DFT results

Within HSE06 hybrid DFT, the (Zr_Si + O_i) complex in α-quartz SiO2 (P3221) (lowest-energy configuration for each charge state) (remark: the supercell may bias an open shell's anisotropy; not checked against measurements) is found to have a transition level above the valence band top at a hydrostatic volume change of -1.5% (0/-1) of 3.680 eV, a transition level above the valence band top at a hydrostatic volume change of +1.5% (0/-1) of 3.663 eV, a transition level above the valence band top at -2% biaxial strain in the (001) plane (0/-1) of 3.733 eV, a transition level above the valence band top at +2% biaxial strain in the (001) plane (0/-1) of 3.601 eV, a transition level above the valence band top at -1% strain under uniaxial stress along [100] in the most favourable orientation (0/-1) of 3.665 eV and a transition level above the valence band top at +1% strain under uniaxial stress along [100] in the most favourable orientation (0/-1) of 3.636 eV.